{"formula": "paratellurite (tellurium dioxide)", "case": "hydrogen dopant on an oxygen site, sublattice concentration 1/16", "xc": "r2SCAN", "remark": "doubtful", "maximum site-projected spin moment [μ_B]": 0.128}
{"formula": "PtNb2Se6", "sg": "C2/m", "case": "2D sheet, layer count 2", "xc": "rev-vdW-DF2", "average DOS within approximately ±0.2 eV of the Fermi level [states/eV per atom]": 0.208}
{"formula": "VAu", "sg": "P2_1/m", "xc": "PBEsol+DMFT", "largest persistent d-electron local moment in the paramagnet [μ_B]": 0.317, "largest instantaneous d-shell magnetic moment [μ_B]": 1.946, "quasiparticle mass enhancement": 1.300}
{"formula": "Sr4Ti2MoRuO12", "sg": "I4/mmm", "xc": "HSE06", "remark": "doubtful: the reference from which the result counts may be unsound", "mixing enthalpy with respect to P4/mmm Sr2TiRuO6 and P4/mmm Sr2TiMoO6 [meV per atom]": -86.10}
{"formula": "D022 titanium trialuminide", "sg": "I4/mmm", "case": "copper dopant on an aluminum site (site 1 of 2), sublattice concentration 1/27", "xc": "PBEsol", "average DOS within approximately ±0.4 eV of the Fermi level [states/eV per atom]": 0.534}
{"formula": "Ti3Cu4Si2 (10-10)", "sg": "P-62m", "case": "20.9 Å thin film", "xc": "HISS", "average DOS within approximately ±0.2 eV of the Fermi level [states/eV per atom]": 0.325}
{"formula": "Rh5Ge2Si (100)", "sg": "Pbam", "case": "10.7 Å thin film", "xc": "r2SCAN+D3(BJ)", "specific surface energy [J m-2]": 2.1}
{"formula": "Ti15FeIn8N8", "sg": "P3m1", "xc": "r2SCAN", "average DOS within approximately ±0.4 eV of the Fermi level [states/eV per atom]": 0.501, "spin polarization around the Fermi energy [%]": -8.23, "maximum site-projected spin moment [μ_B]": 2.878}
{"formula": "Sc4TiN5", "sg": "I4/mmm", "xc": "r2SCAN", "length of lattice vector a [Å]": 3.143, "unit-cell parameter c [Å]": 22.16}
{"formula": "FeNiTe", "sg": "P-3m1", "case": "sheet, 2 layers", "xc": "HSEsol", "calculated bandgap [eV]": 0.0}
{"formula": "orthorhombic Pt3Si (100)", "case": "8.3 Å thin film", "xc": "HSEsol", "calculated bandgap [eV]": 0.0}
{"formula": "L21 TiCo2Al (110)", "case": "4.1 Å thin film", "xc": "PBEsol+SOC", "remark": "doubtful: it includes the strain energy of another functional's geometry", "specific surface energy [J m-2]": 2.4}
{"formula": "Pd3PtAu2Zn2", "sg": "I4mm", "xc": "HSE06", "remark": "doubtful: it includes the strain energy of another functional's geometry", "mixing enthalpy with respect to P4/mmm Pd2AuZn and P4/mmm Pt2AuZn [meV per atom]": -3.337}
{"formula": "Ti11PbAl4O2", "sg": "Pm", "case": "distant dopant pair", "xc": "HSE06", "remark": "doubtful: it includes the strain energy of another functional's geometry", "defect pairing energy (negative when pairing is favourable) [eV]": -0.559}
{"formula": "HfGa2-type TiAl2", "case": "tin dopant on a titanium site, sublattice concentration 1/8", "xc": "MS-PBEl", "remark": "doubtful: it includes the strain energy of another functional's geometry", "substitution energy E_sub [eV]": 2.3}
{"formula": "AgCuAsO4", "sg": "I-4", "case": "neutral lithium interstitial, supercell of 28 atoms", "xc": "BEEF-vdW", "calculated energy separation between the highest filled and lowest empty states [eV]": 0.000}
{"formula": "HfTiMoNi (110)", "sg": "P4mm", "case": "9.0 Å thin film", "xc": "vdW-DF-C09", "specific surface energy [J m-2]": 2.6}
{"formula": "Ca2PtO4", "sg": "Pbam", "case": "F substituting for O (next to 2 Pt), 1 in 16", "xc": "HSE06", "length of lattice vector a [Å]": 5.761, "b-axis length [Å]": 9.517, "unit-cell parameter c [Å]": 3.244, "per-atom volume change ΔV/V0 [%]": 1.671}
{"formula": "X1-lanthanum oxyorthosilicate", "case": "bismuth dopant on a silicon site, sublattice concentration 1/4", "xc": "HSE06", "calculated largest Eg near the Fermi energy [eV]": 2.861, "calculated energy separation between the highest filled and lowest empty states [eV]": 1.885, "total spin magnetic moment of the cell [μ_B]": 1, "maximum site-projected spin moment [μ_B]": 0.422, "measured": "La2SiO5 (P21/c): optical gap = 4.94 eV (undoped, indirect-allowed Tauc plot, diffuse reflectance)"}
{"formula": "Al4N2PAs", "sg": "P3m1", "case": "neutral nitrogen-site vacancy (site 2 of 2), supercell size: 32 atoms, reference: pure elements", "xc": "rev-vdW-DF2", "remark": "doubtful: it includes the strain energy of another functional's geometry", "energy of formation [eV]": 3.5}
{"formula": "MgScAu", "sg": "P-62m", "case": "Pt substituting for Au (next to 3 Mg and 6 Sc), 1 in 9", "xc": "r2SCAN", "length of lattice vector a [Å]": 7.364, "unit-cell parameter c [Å]": 3.823, "average distance from the dopant site to its 9 nearest neighbors [Å]": 2.829, "per-atom volume change ΔV/V0 [%]": -0.585}
{"formula": "Bi2S2Se", "sg": "Immm", "case": "(010) surface, 8.3 Å film", "xc": "TM", "valence band maximum below the vacuum level [eV]": 5.3}
{"formula": "Ru3RhAl4 (110)", "sg": "P4/mmm", "case": "6.3 Å thin film", "xc": "HSE06", "remark": "doubtful: it includes the strain energy of another functional's geometry", "specific surface energy [J m-2]": 2.4}
{"formula": "SnZnO2", "sg": "Pm", "case": "(010) surface, 5.1 Å film", "xc": "r2SCAN", "EA [eV]": 3.5}
{"formula": "MgPd5Al4 (110)", "sg": "P4/mmm", "case": "8.6 Å thin film", "xc": "HSE06", "remark": "doubtful: it includes the strain energy of another functional's geometry", "specific surface energy [J m-2]": 1.3}
{"formula": "Fe6GaSi", "sg": "P4/mmm", "case": "Al substituting for Ga, 1 in 4", "xc": "PBEsol", "average DOS within approximately ±0.4 eV of the Fermi level [states/eV per atom]": 0.961, "spin polarization around the Fermi energy [%]": -2.32, "total spin magnetic moment of the cell [μ_B]": 42.52, "maximum site-projected spin moment [μ_B]": 2.528}
{"formula": "Ca2AgIn (110)", "sg": "Fm-3m", "case": "10.5 Å thin film", "xc": "PBEsol", "average nearest-neighbor distance ⟨dNN⟩ [Å]": 3.061, "film thickness measured between the outermost atomic centers [Å]": 8.239, "minimum interatomic distance [Å]": 2.981}
{"formula": "VMo4Ir5 (101)", "sg": "P4/mmm", "case": "10.8 Å thin film", "xc": "r2SCAN+SOC", "remark": "doubtful: it includes the strain energy of another functional's geometry", "specific surface energy [J m-2]": 3.2}
{"formula": "copper antimony disulfide (CuSbS2)", "sg": "C2/c", "case": "(110)-oriented surface, 14.7 Å thin film", "xc": "PBEsol", "calculated direct band gap [eV]": 0.326, "measured": "bulk CuSbS2 (phase not stated): smallest direct gap = 1.69 eV (4 K, optical absorption)"}
{"formula": "BaMgPt2In", "sg": "I-4m2", "xc": "PBEsol", "average DOS within approximately ±0.4 eV of the Fermi level [states/eV per atom]": 0.470}
{"formula": "Ge2Bi2S5", "sg": "P-3m1", "xc": "rVV10", "K0 [GPa]": 44}
{"formula": "scheelite-type lutetium orthovanadate (101)", "sg": "I4_1/a", "case": "4.5 Å thin film", "xc": "PBEsol", "valence band maximum below the vacuum level [eV]": 7.1}